Q: What does DFT (PBEsol) give for Na2CuTiS4 (space group P-6m2)?
A: The ΔEf is -0.76 eV atom⁻¹.

Task: estimate the DFT-LDA result for intermetallic AgNiIn (space group No. 107).
Answer: mean density of states in a window of roughly ±0.2 eV centred on EF 0.466 states/eV per atom and average Fermi velocity 6.916 10⁵ m/s

Task: estimate the r2SCAN meta-GGA result for Al5InGa2P2As6 (space group No. 6) (remark: doubtful: it includes the strain energy of another functional's geometry).
Answer: ΔEf -0.57 eV atom⁻¹

Q: What does DFT (PBE) give for the (010) surface of InGaAl2P4 (space group Cm) (4.0 Å film)?
A: The average distance from each atom to its closest neighbor is 2.334 Å, the vertical distance between the film's topmost and bottommost nuclei is 2.539 Å and the minimum atomic pair distance r_min is 2.302 Å.

Task: estimate the DFT-LDA result for As_O in HfO2 (hafnium dioxide) (space group No. 164) (1 in 18) (remark: doubtful: the moment doesn't fit the electron count, so bands are partly filled on this k-mesh).
Answer: computed largest energy gap near the Fermi level 1.846 eV and computed gap between the highest occupied and lowest unoccupied levels 0.000 eV
Measurements on undoped HfO2 (phase not stated) find a band gap of 5.68 eV.

Q: What does DFT (PBEsol) give for In2BAlN4 (1 0 0) (space group No. 82) (11.4 Å film)?
A: The IP is 5.08 eV.

Q: What does r2SCAN meta-GGA give for L10 NiFe (1 0 1) (8.2 Å film)?
A: The work function is 4.89 eV.

Q: What does DFT-LDA give for a sheet of GeBi2Te4 (space group R-3m) (2 layers)?
A: The energy of cleavage is 0.29 J m-2.

Task: estimate the PBE+D3(BJ) result for an isolated sheet of HfSSe (space group No. 156) (2 layers).
Answer: electron effective mass m* 0.38 m_e

Q: What does DFT (PBEsol) give for intermetallic PtHgSn (1 1 0) (space group No. 216) (6.8 Å film)?
A: The computed VBM–CBM gap is 0.00 eV.

Task: estimate the DFT (PBE) result for neutral Mn_Te in zirconium manganese telluride Zr6MnTe2 (space group No. 157) (27-atom cell).
Answer: mean density of states in a window of roughly ±0.4 eV centred on EF 1.005 states/eV per atom, spin polarization near the Fermi level -7.73 %, total magnetization of the cell 6.891 μ_B and highest spin moment of any atom 3.248 μ_B

Task: estimate the DFT (PBE) result for Y3BiO4S2 (space group No. 38) (remark: doubtful).
Answer: hole effective mass (harmonic mean over directions) 0.951 m_e

Task: estimate the optB88-vdW result for SiSSe (space group P3m1).
Answer: computed minimum direct energy gap 1.399 eV

Task: estimate the MACE-MPA-0 (machine-learned potential) result for Ca substituting for Y (site 2 of 2) in LaY2ScO6 (space group R3) (1 in 6).
Answer: substitution energy E_sub 2.42 eV

Task: estimate the DFT (PBE) result for FeB-type YNi (0 0 1) (space group No. 62) (8.2 Å film).
Answer: work function 3.12 eV

Q: What does DFT (PBEsol) give for Cs substituting for Ba in Ba2Ag2PBi (space group P-6m2) (5.56% Cs)?
A: The mean density of states in a window of roughly ±0.4 eV centred on EF is 0.100 states/eV per atom.

Q: What does SevenNet-l3i5 (machine-learned potential) give for HfSnS4 (space group I41/a)?
A: The ΔEf is -0.82 eV atom⁻¹.

Q: What does rev-vdW-DF2 give for tungstenite (tungsten disulphide) (space group No. 194)?
A: The a-axis lattice constant is 3.171 Å, the cell length c is 12.40 Å, the theoretical density is 7.628 g/cm3, the average distance from each atom to its closest neighbor is 2.417 Å and the average layer-to-layer distance is 6.198 Å.
Experimentally, WS2 (P63/mmc) has a = 3.155, c = 12.35 Å (hexagonal) and a density of 7.7325 g/cm³ (molybdenite, 299 K, X-ray diffraction).

Task: estimate the DFT (PBE) result for AgCuGeSe3 (space group No. 8).
Answer: volume 24.4 Å^3/atom

Q: What does optB88-vdW give for intermetallic NiCu (11-20) (space group No. 187) (6.2 Å film)?
A: The mean density of states in a window of roughly ±0.2 eV centred on EF is 1.025 states/eV per atom.

Q: What does LDA+U give for Rb2NaAgTi2O6 (space group No. 5)?
A: The electron effective mass m* is 0.86 m_e.

Q: What does DFT (PBEsol) give for the yttrium cobalt nickel boride YCo2Ni2B (space group No. 21)?
A: The computed VBM–CBM gap is 0.00 eV.

Q: What does PET-OMat-S (machine-learned potential) give for W6Mo (space group P-1)?
A: The volume is 16.1 Å^3/atom.

Q: What does DFT-LDA give for GeSb2SeTe3 (space group No. 160) (remark: doubtful: the gap is so narrow that the bands may be inverted)?
A: The electron effective mass m* is 0.12 m_e.